With hybrid DFT (HSE06), we obtain for Ti$_5$Mo$_3$ (Cmmm, #65) a D(E) averaged from about 0.2 eV below to about 0.2 eV above E$_F$ of 0.808 states/eV per atom.
Measurements on unstrained MgTe (β, wurtzite, P63mc) find a band gap of 3.49 eV (direct). With DD-PBE0, we obtain for wurtzite MgTe (P63mc) (-3% uniaxial strain along [11-20]) a calculated band-gap energy of 3.57 eV.
Calculations on B$_4$PAsSb$_2$ (I$\bar{4}$2m, #121) with SevenNet-l3i5 (machine-learned potential) yield a bulk modulus B of 138 GPa.
Calculations on In$_5$Ga$_3$As$_8$ (R3m, #160) with DFT (LDA) (remark: doubtful: it includes the strain energy of another functional's geometry) yield a formation enthalpy of -0.22 eV per atom.